DFT results

At the r²SCAN level, ZnAlBO4 (space group I-4) shows a static permittivity of 6.7.